Computed values

Calculations on Gd₂O₂(CO₃) (gadolinium oxycarbonate) (space group Ama2) with r2SCAN shifted to the HSE06 gap yield a long-wavelength index of refraction of 1.87, an optical permittivity ε_opt of 3.49, a refractive index n (λ = 589 nm) of 1.89, a double refraction at long wavelengths of 0.065, a birefringence Δn at 589 nm of 0.067 and an Abbe's number of 51.
Calculations on BaPd2BiSb (space group P21/m) with r2SCAN+rVV10 yield a Drude plasma frequency of 3.91 eV, a √⟨v_F²⟩ of 5.36 ×10⁵ m/s, a ρλ of 18.8 ×10⁻¹⁶ Ω m², a smallest principal plasma frequency of 1.94 eV, a maximum plasma frequency of 4.60 eV and a product of resistivity and electron mean free path along the most favourable axis of 13.8 ×10⁻¹⁶ Ω m².
Calculations on Y5NiPb3 (space group P63/mcm) with r²SCAN yield a volume-normalized absorption cross section of a small nanosphere in water (400–700 nm) of 16 μm²/μm³ and a volume-normalized absorption cross section of a small nanosphere in water (700–1350 nm) of 6.2 μm²/μm³.
Calculations on Y₁₀RuZn₃ (space group P6₃/mmc) with r²SCAN yield an average Bader volume per Y atom of 22.7 Å^3, an average Bader volume per Ru atom of 36.0 Å^3 and an average Bader volume per Zn atom of 33.8 Å^3.